Task: estimate the ωB97X-D3(BJ) result for gaseous Mo(SiH3)F5 (name: pentafluoro(silyl)molybdenum).
Answer: largest fluorine–molybdenum–silicon bond angle 126 degrees